At the r2SCAN level, Be4Si3CN8 in C2 shows a d_min(Be–first shell) of 1.633 angstrom and a distance from Be to its farthest first-shell neighbor of 1.883 angstrom.